Computed values

Formula, Space group, Case, Method, Remark, Smallest-magnitude principal value of the ¹⁷⁷Hf hyperfine tensor [MHz], Principal component of A(¹⁷⁷Hf) with the second-largest magnitude [MHz], ¹⁷⁷Hf principal hyperfine coupling constant (largest in magnitude) [MHz]
HfO2, Pca21, "C on O's site next to a vacancy of O, charge -1, spin 1/2, on the O site with 3 Hf at a mean 2.10 Å and the O site with 4 Hf at a mean 2.18 Å, about C1 symmetry, nucleus: Hf with 6 O at 2.09 to 2.21 Å, with the most spin", HSE, "hardly checked against measurements for such a metal; this charge is never the stable one; the electron may be partly the host's own; the orbital term is left out, and may be large; the isotropic part lacks core polarization", 281, 284, 331
hafnium zirconate (HfZrO4), "Pc, No. 7", "O_i-O_i associate, polar orthorhombic phase, Hf and Zr in alternate (001) planes, charge -1, spin 1/2, about C1 symmetry, nucleus: Hf with 7 O at 2.06 to 2.24 Å, 2.06 Å from the atom with the most spin", HSE, this charge is never the stable one; the isotropic part lacks core polarization, -11.7, -11.8, -13.1